According to HSE06, Au₂AgK₃As₂ (space group #12) has a volume of 28.4 Å3/atom.
At the BEEF-vdW level, Ir₂Nb₂Ca (space group #139) shows a volume of 21.0 Å3/atom.
At the HSE06 level, PdCaTeO₆ (space group #149) shows a volume of 12.9 Å3/atom.
At the r2SCAN level, Sn₂AgCu₅Sb₂ (space group #6) shows a volume of 17.7 Å3/atom.
At the PBEsol level, InHf₄MgN₂ (space group #187) shows a volume of 16.7 Å3/atom.
According to r2SCAN, Au₂PdMg₄ (space group #166) has a volume of 18.6 Å3/atom.
According to vdW-DF3-opt2, Sc4FeCoSi2Ge2 (space group Cm) has a volume of 16.2 Å3/atom.
At the PBEsol level, Hg₃SSeTe (space group #44) (remark: doubtful: it relaxed to a cell whose proportions differ from the given one's by over 8%) shows a volume of 29.6 Å3/atom.